Simulation summary

Crystal, Symmetry, Theory, Result
Co4ScCa, F-43m, r2SCAN, N_3d(EF) of Ca in states/(eV·Ca atom) 0.22; N_3d(EF) of Sc in states/(eV·Sc atom) 0.36; N_3d(EF) of Co in states/(eV·Co atom) 1.49
Ge2SbSe3, P2_1/m, r2SCAN+rVV10, absorption cross section per unit volume of a small sphere in water from 400 to 700 nm 7.7 μm²/μm³; absorption cross section per unit volume of a small sphere in water from 700 to 1350 nm 3.2 μm²/μm³